Computed values

compound; symmetry; method; remark; result
CuLaOS; P4/nmm, no. 129; r2SCAN + SOC; -; Seebeck coefficient at zero doping and 900 K with 1/τ(E) ∝ DOS(E) -986 μV K⁻¹
W2Bi3SbO12; P1, no. 1; r2SCAN + SOC; -; Seebeck coefficient at zero doping and 900 K with 1/τ(E) ∝ DOS(E) -1126 μV K⁻¹
molybdenum sulfide (MoS2); P63/mmc, no. 194; r2SCAN + SOC; -; Seebeck coefficient at zero doping and 600 K with 1/τ(E) ∝ DOS(E) 659 μV K⁻¹
ZnGeAs2; P-4m2, no. 115; HSE06 + SOC; -; "Seebeck coefficient at zero doping and 300 K with 1/τ(E) ∝ DOS(E) -99 μV K⁻¹; Seebeck coefficient at zero doping and 600 K with 1/τ(E) ∝ DOS(E) -143 μV K⁻¹; Seebeck coefficient at zero doping and 900 K with 1/τ(E) ∝ DOS(E) -131 μV K⁻¹"
TiGeO4; P21/c; r2SCAN + SOC; -; Seebeck coefficient at zero doping and 900 K with 1/τ(E) ∝ DOS(E) 141 μV K⁻¹
Ba3Te2S; P-3m1, no. 164; HSE06 + SOC; -; Seebeck coefficient at zero doping and 900 K with 1/τ(E) ∝ DOS(E) -354 μV K⁻¹
BiCa4SbS; I4mm, no. 107; HSE06 + SOC; -; "Seebeck coefficient at zero doping and 600 K with 1/τ(E) ∝ DOS(E) 210 μV K⁻¹; Seebeck coefficient at zero doping and 900 K with 1/τ(E) ∝ DOS(E) 158 μV K⁻¹"
calcium magnesium telluride (CaMgTe2); R-3m, no. 166; HSE06 + SOC; -; Seebeck coefficient at zero doping and 900 K with 1/τ(E) ∝ DOS(E) -292 μV K⁻¹
In5S5Br; Pmn21, no. 31; HSE06 + SOC; -; Seebeck coefficient at zero doping and 900 K with 1/τ(E) ∝ DOS(E) -59 μV K⁻¹
Ta2La3N5Se2; I4/mmm, no. 139; HSE06 + SOC; -; Seebeck coefficient at zero doping and 300 K with 1/τ(E) ∝ DOS(E) -663 μV K⁻¹
In4Sb2S9; P-3c1, no. 165; r2SCAN + SOC; The undoped crystal's own electrons and holes change the coefficient by 10 μV/K or more up to 10¹⁸ per cm³ at 900 K, and the second set's often at heavier doping and lower temperature too. Those values hang on the gap, and on giving electrons and holes the same relaxation time. r2SCAN usually makes a gap too narrow. HSE06 gives these bands a gap of 1.43 eV; "Seebeck coefficient at zero doping and 600 K with 1/τ(E) ∝ DOS(E) -647 μV K⁻¹; Seebeck coefficient at zero doping and 900 K with 1/τ(E) ∝ DOS(E) -409 μV K⁻¹"
Zr2FePdBi2 intermetallic; I-42d, no. 122; HSE06 + SOC; -; "Seebeck coefficient at zero doping and 600 K with 1/τ(E) ∝ DOS(E) -678 μV K⁻¹; Seebeck coefficient at zero doping and 900 K with 1/τ(E) ∝ DOS(E) -457 μV K⁻¹"
TiCoBi intermetallic; F-43m, no. 216; HSE06 + SOC; -; "Seebeck coefficient at zero doping and 600 K with 1/τ(E) ∝ DOS(E) 268 μV K⁻¹; Seebeck coefficient at zero doping and 900 K with 1/τ(E) ∝ DOS(E) 108 μV K⁻¹"
Mg2Al2Te2Se3; P-3m1; r2SCAN + SOC; -; Seebeck coefficient at zero doping and 900 K with 1/τ(E) ∝ DOS(E) -961 μV K⁻¹
CuPS3; P42/mnm; r2SCAN + SOC; The undoped crystal's own electrons and holes change the coefficient by 10 μV/K or more up to 10¹⁸ per cm³ at 900 K, and the second set's often at heavier doping and lower temperature too. Those values hang on the gap, and on giving electrons and holes the same relaxation time. r2SCAN usually makes a gap too narrow; Seebeck coefficient at zero doping and 600 K with 1/τ(E) ∝ DOS(E) 171 μV K⁻¹
strontium copper scandium sulfide (SrCuScS3); Cmcm, no. 63; HSE06 + SOC; -; Seebeck coefficient at zero doping and 900 K with 1/τ(E) ∝ DOS(E) -614 μV K⁻¹